Simulation summary

With r2SCAN, we obtain for Li$_3$PrPm$_2$Se$_6$ (C2/m) a m$_e$* along a of 0.42 m₀, an electron effective mass along the b axis of 0.42 m₀ and an out-of-plane (⊥ ab) electron effective mass m* of 0.50 m₀.
With r2SCAN+rVV10, we obtain for Cs$_4$K$_2$BiP (P-6m2) an in-plane electron effective mass m*$_{ab}$ of 0.20 m₀ and an electron mass parallel to the c-axis of 0.19 m₀.
With r2SCAN, we obtain for CsBe4(BO3)3 (Pnma) a m$_e$* along a of 0.56 m₀, an electron mass parallel to the c-axis of 0.60 m₀ and an electron effective mass along the b axis of 0.68 m₀.
Calculations on BaLaO$_2$Cl (P4mm) with r2SCAN+rVV10 yield an in-plane electron effective mass m*$_{ab}$ of 0.57 m₀ and an electron mass parallel to the c-axis of 0.64 m₀.